an O vacancy with added NH near the interface of monoclinic HfO2(001) on amorphous SiO2 (6.2 Å into the amorphous SiO2 from interface 1) was studied in r²SCAN (remark: one site in one model; shallow levels aren't counted), where its stable charge across the gap of monoclinic HfO2 equals 0.00 e.